1. ordered Zr$_{0.5}$Ti$_{0.5}$N(10$\bar{1}$0) slab (space group R$\bar{3}$m), 4.5 Å slab: GGA-PBEsol electronic DOS in a window of about ±0.2 eV centered on the Fermi energy 0.496 states/eV per atom
2. FePt2Ni5 (space group P4/mmm), Pd substituting for Ni (next to 8 Ni and 4 Pt), 10% Pd: WC electronic DOS in a window of about ±0.4 eV centered on the Fermi energy 1.224 states/eV per atom, spin polarization P close to the Fermi level -36.52 %, net magnetic moment of the simulation cell (spin only) 12.94 μ_B, largest atomic spin magnetic moment 2.915 μ_B
3. GeCrTe$_{3}$ (space group R$\bar{3}$), nanosheet, number of layers: 2: HSE largest atomic spin magnetic moment 3.352 μ_B
4. ordered BiSBr$_{0.5}$Cl$_{0.5}$ (space group Pmn2$_{1}$): PBE+D3(BJ) mean interatomic distance between chlorine and its 2 nearest neighbouring atoms 2.911 Å
5. GaAl$_{2}$AsSb$_{2}$ (space group Cm), neutral v$_{Sb}$ defect, supercell size: 30 atoms, reference: pure elements: PBE+D3 (remark: doubtful: it includes the strain energy of another functional's geometry) formation enthalpy 3.17 eV
6. SrCaSn2O6 (space group Fm-3m): HSE06@PBE theoretical band gap E$_{g}$ 2.86 eV
7. ordered InAl$_{0.5}$Ga$_{0.5}$O$_{3}$ (space group R3), neutral In$_{Ga}$ defect, supercell size: 40 atoms, reference: pure elements: GGA-PBE formation enthalpy 0.68 eV
8. CsKS3 (space group Cmc21): GGA-PBEsol mean atomic volume 29.5 Å³/atom
9. Ti3CN2 (space group I4/mmm), (001) surface, 12.7 Å film: GGA-PBEsol specific surface energy 1.34 J/m^2
10. BaH$_{2}$(0 1 0) slab (space group Pnma), 6.2 Å slab: r²SCAN electron affinity 0.60 eV
11. GeSi$_{2}$N$_{4}$ (space group Pm), O$_{N}$ defect (site 4 of 8), 1 in every 16 substituted: GGA-PBEsol lattice parameter a 7.764 Å, b-axis lattice constant 2.991 Å, cell length c 7.786 Å, mean distance between the dopant and its 3 nearest neighbours 1.830 Å, relative variation of the volume per atom 1.372 %
12. HfSnGeSiO$_{8}$ (space group Imm2): GGA-PBEsol formation energy -2.33 eV atom⁻¹
13. ordered Sb$_{2}$Se$_{1.5}$Te$_{1.5}$(1 1 0) slab (space group P$\bar{1}$), 7.0 Å slab: HSE electron affinity 4.09 eV
14. WMoTe4 (space group Pmma), sheet, 2 layers: LDA cleaving energy 0.35 J/m^2
15. LaYO$_{3}$ (space group P$\bar{3}$m1), N$_{O}$ defect (next to 4 Y), 5.56% N-doped: r²SCAN net magnetic moment of the simulation cell (spin only) 1 μ_B, largest atomic spin magnetic moment 0.496 μ_B
16. CdCr$_{2}$Se$_{4}$ (space group I4$_{1}$/amd), Au$_{Cd}$ defect, 1 in every 4 substituted: r²SCAN (remark: doubtful) mean distance between the dopant and its 4 nearest neighbours 2.562 Å
17. Zr$_{4}$PtZn, (100) slab, t$_{film}$ ≈ 11 Å, surface ∥ parent {001}_tet, Hf replacing the outermost Zr: GGA-PBEsol mean nearest-neighbor separation 2.751 Å, height difference Δz between the highest and lowest atoms 8.879 Å, distance from a substituted site to the nearest host atom in the film 2.601 Å
18. 1T-PtSSe, nanosheet, 1-layer slab: PBE+D3(BJ) cleaving energy 0.65 J/m^2
19. ordered Ga$_{0.75}$Al$_{0.25}$As$_{0.25}$Sb$_{0.75}$ (space group R3m), neutral Sb$_{As}$ defect, supercell size: 32 atoms, reference: pure elements: rev-vdW-DF2 (remark: doubtful: it includes the strain energy of another functional's geometry) formation enthalpy 0.58 eV
20. ordered GaP$_{0.5}$As$_{0.5}$ (space group R3m), S$_{As}$ defect (site 2 of 2), 1 in every 8 substituted: SevenNet-0 (machine-learned potential) energy of substitution -0.43 eV
21. Ba$_{2}$BiTaO$_{6}$ (space group Pm), neutral v$_{Ba}$ defect, supercell of 30 atoms: GGA-PBE average displacement of first-nearest-neighbor atoms away from the defect site 0.253 Å, greatest distance moved by any host atom 0.626 Å
22. AlBN$_{2}$ (space group Cm): HSE06@PBE theoretical lowest direct band-gap energy E$_{dir}$ 4.838 eV
23. Mg$_{3}$Ag$_{5}$ (space group C222): PET-OMAD-S (machine-learned potential) Voigt–Reuss–Hill shear modulus 27.39 GPa, E$_{VRH}$ 73.63 GPa, frequency of the highest optical mode at Γ in the computed cell 281.7 cm-1, Voigt-Reuss-Hill Poisson ratio ν$_{VRH}$ 0.344, polycrystalline longitudinal elastic wave velocity v$_{l}$ 3.958 km s⁻¹, speed of sound (shear waves, polycrystal) 1.930 km s⁻¹
24. ordered Ge$_{2.5}$Si$_{0.5}$N$_{4}$ (space group Pm), Bi$_{Ge}$ defect (site 2 of 5), 1 in every 10 substituted: GGA-PBEsol (remark: doubtful) net magnetic moment of the simulation cell (spin only) 0.500 μ_B, largest atomic spin magnetic moment 0.092 μ_B